Calculated properties

Within r2SCAN+rVV10, tetragonal Cs<sub>2</sub>Tl<sub>2</sub>PdSn<sub>2</sub>Te<sub>9</sub> (space group P4/mbm, tetragonal) is found to have a volumetric mass density of 6.40 g/cm3, a formation energy ΔE<sub>cp</sub> relative to the most competing phases of 22 meV per atom and a cohesion energy of 3.01 eV per atom. Within r2SCAN+U, rhombohedral MnFe<sub>2</sub>GeO<sub>6</sub> (space group R3, rhombohedral) is found to have an average volume per atom of 10.2 Å³/atom. rhombohedral TlBiHfTiO<sub>6</sub> (space group R3m, rhombohedral) was studied in DFT (r2SCAN), where its volumetric mass density equals 8.79 g/cm3, its formation energy ΔE<sub>cp</sub> relative to the most competing phases equals 86 meV per atom and its cohesion energy equals 5.76 eV per atom. Within DFT (r2SCAN), tetragonal MnCo<sub>2</sub>Ga<sub>3</sub> (space group P4/mmm, tetragonal) is found to have a bulk modulus B<sub>0</sub> of 129 GPa. rhombohedral thallium arsenic selenide (Tl<sub>3</sub>AsSe<sub>3</sub>) (space group R3m, rhombohedral) (temperature: 300) was studied in Boltzmann equation in the hybrid HSE06, where its avg. phonon linewidth/frequency (300 K, BTE, HSE06) equals 23.24 %. Ag3YOIBr3 (space group P4/nmm, #129) was studied in DFT (r2SCAN), where its bulk modulus B<sub>0</sub> equals 30 GPa. Within DFT (r2SCAN), NbNi (space group Fd-3m) is found to have an average volume per atom of 14.2 Å³/atom. tetragonal Cs<sub>5</sub>Co<sub>9</sub>CuAs<sub>10</sub> (space group P4/n, tetragonal) was studied in DFT (r2SCAN) (remark: the magnetic order is undecided), where its maximum local magnetic moment equals 0.62 μ_B, its saturation magnetic polarisation J<sub>s</sub> equals 0.07 T, its abs(P(E<sub>F</sub>)) equals 53 % and its ferromagnetic stabilization energy relative to the lowest competing magnetic order equals 0.0 meV per magnetic atom. Within DFT (r2SCAN), monoclinic Cu<sub>2</sub>ZnSiTeSe<sub>3</sub> (space group Cm, monoclinic) is found to have a largest eigenvalue of κ<sub>lat</sub> (r2SCAN, phonon BTE, T = 300 K) of 5.51 W m⁻¹ K⁻¹. Within Boltzmann equation in PET-MAD, on a structure that the potential relaxed and DFT didn't, trigonal LiLaZnP<sub>2</sub> (space group P3m1, trigonal) (temperature: 300) is found to have an orientationally averaged κ<sub>ph</sub> at T = 300 K from the BTE with MLIP force constants of 4.45 W m⁻¹ K⁻¹, a phonon thermal conductivity in the direction of highest conductivity at 300 K from Boltzmann transport calculations with an ML potential of 4.61 W m⁻¹ K⁻¹, a smallest principal value of the MLIP-based BTE lattice thermal conductivity tensor at 300 K of 4.36 W m⁻¹ K⁻¹, a lattice thermal conductivity anisotropy ratio κ<sub>max</sub>/κ<sub>min</sub> at 300 K (BTE, machine-learned potential) of 1.06, an isotropic average of κ<sub>l</sub> at 300 K in the absence of isotopic disorder (MLFF-based Boltzmann transport calculation) of 4.51 W m⁻¹ K⁻¹ and a MLIP-predicted mean relative line width of the phonon modes at 300 K from the Peierls-Boltzmann equation of 2.33 %. Within DFT (r2SCAN), cubic Cs<sub>2</sub>NaFeF<sub>6</sub> (space group Fm-3m, cubic) is found to have a net magnetization of 0.00 μB/atom. trigonal CaAl<sub>2</sub>Ge<sub>2</sub>As<sub>4</sub> (space group P-3m1, trigonal) was studied in hybrid DFT (HSE06), where its formation enthalpy equals -0.46 eV per atom. The (001) facet of orthorhombic NaAlTi<sub>7</sub>O<sub>16</sub> (space group Pmm2, orthorhombic) was studied in DFT (r2SCAN), where its specific surface energy equals 0.13 J/m^2. Within DFT (r2SCAN), ErMnCo (space group Imma) is found to have a shear modulus μ of 31 GPa and a Young's modulus of elasticity of 85 GPa. Within r2SCAN+rVV10, ZnCoS2 (space group P-4m2) is found to have a formation enthalpy of -0.72 eV per atom. Within r2SCAN+U, monoclinic Pt<sub>2</sub>TiO<sub>6</sub> (space group C2/m, monoclinic) is found to have a net magnetization of 0.00 μB/atom. Within DFT (PBEsol), cubic Ti<sub>4</sub>As<sub>3</sub> (space group I-43d, cubic) is found to have a computed E<sub>gap</sub> of 0.00 eV. trigonal Li<sub>2</sub>HfAs<sub>2</sub> (space group P-3m1, trigonal) was studied in HSEsol, where its computed E<sub>gap</sub> equals 0.00 eV. cubic K<sub>3</sub>Ba<sub>4</sub>AgHf<sub>4</sub>Ta<sub>4</sub>O<sub>24</sub> (space group P-43m, cubic) (temperature: 300) was studied in DFT (r2SCAN), where its largest eigenvalue of κ<sub>lat</sub> (r2SCAN, phonon BTE, T = 300 K) equals 5.38 W m⁻¹ K⁻¹, its Tr(κ<sub>L</sub>)/3 of the isotopically pure material at 300 K (BTE, r2SCAN functional) equals 5.41 W m⁻¹ K⁻¹, its proportion of heat-carrying phonon scattering due to four-phonon interactions in an r2SCAN BTE calculation at 300 K equals 10.9 %, its cutoff MFP giving half of the total lattice thermal conductivity at 300 K by the BTE with the r2SCAN meta-GGA equals 11.4 nm, its lattice contribution to the thermal conductivity along a at 300 K (Boltzmann transport, r2SCAN functional) equals 5.38 W m⁻¹ K⁻¹ and its κ<sub>L</sub> along b at 300 K (r2SCAN, phonon BTE) equals 5.38 W m⁻¹ K⁻¹. Within DFT (r2SCAN), tetragonal BaLa<sub>2</sub>O<sub>2</sub> (space group I4/mmm, tetragonal) is found to have an average volume per atom of 34.0 Å³/atom. Within hybrid DFT (HSE06), triclinic Bi<sub>2</sub>Sb<sub>2</sub>C<sub>3</sub>H<sub>6</sub>Te<sub>5</sub>Cl<sub>2</sub> (space group P-1, triclinic) is found to have a computed direct band gap of 0.78 eV. The (100) surface of CsRbMgHg2Te4 (space group Ima2) was studied in r2SCAN+rVV10, where its specific surface energy equals 0.29 J/m^2. Lu3B5O12 (space group Pmna) was studied in DFT (r2SCAN), where its bulk modulus B<sub>0</sub> equals 211 GPa. Within hybrid DFT (HSE06), cubic ZnBe<sub>3</sub>Te<sub>4</sub> (space group P-43m, cubic) (temperature: 300) is found to have a lattice part of the thermal conductivity parallel to c at 300 K (Boltzmann transport theory, HSE06 hybrid DFT) of 25.66 W m⁻¹ K⁻¹. Within DFT (r2SCAN), LuHf3Pt4Sn4 (space group P-43m) is found to have a net magnetization of 0.00 μB/atom. Within PBE0, double perovskite strontium aluminum tantalate (space group Fm-3m, cubic) is found to have a computed E<sub>gap</sub> of 6.04 eV. Within DFT (PBEsol), Ge2AsSe (space group R-3m) is found to have a net magnetization of 0.00 μB/atom. Within hybrid DFT (HSE06), rhombohedral NiPtS<sub>2</sub>Br<sub>2</sub> (space group R-3m, rhombohedral) is found to have a computed direct band gap of 2.52 eV. tetragonal Hf<sub>2</sub>Rh<sub>5</sub>PtB (space group P4/mmm, tetragonal) was studied in r2SCAN, at 300 K with vibrations, where its V(300 K) from r2SCAN with phonon contributions equals 14.47 Å³/atom. cubic Ti<sub>7</sub>TaC<sub>8</sub> (space group Fm-3m, cubic) was studied in DFT (r2SCAN), where its average volume per atom equals 10.3 Å³/atom. Within DFT (r2SCAN), WHfRbCsB2O9 (space group P21, #4) is found to have a bulk modulus B<sub>0</sub> of 26 GPa. Within DFT (r2SCAN), monoclinic Pb<sub>2</sub>Bi<sub>2</sub>O<sub>7</sub> (space group Cc, monoclinic) is found to have a net magnetization of 0.00 μB/atom.